Q: What does GGA-PBEsol give for Al randomly substituted for Ti in titanium trialuminide (Al3Ti) (space group I4/mmm, #139) (tetragonal D022, Ti-site defect fraction 12%, equivalent to 3.1 in every 100 lattice sites)?
A: The closest Ti···Ti contact is 3.76 Å, the shortest Ti–Al distance is 2.67 Å and the closest Al···Al contact is 2.68 Å.

Task: estimate the GGA-PBEsol result for randomly placed Si vacancies in TiSi2 (space group Fddd) (6.2 per 100 lattice sites, or 9% of the Si sites).
Answer: closest Ti···Ti contact 2.92 Å, shortest Ti–Si distance 2.47 Å and closest Si···Si contact 2.39 Å

Q: What does GGA-PBEsol give for a random distribution of titanium vacancies in titanium monosilicide (TiSi) (space group Pnma, #62) (6.2 defects per 100 lattice sites, i.e. 12% of the Ti sublattice)?
A: The closest Ti···Ti contact is 3.05 Å, the shortest Ti–Si distance is 2.46 Å and the closest Si···Si contact is 2.29 Å.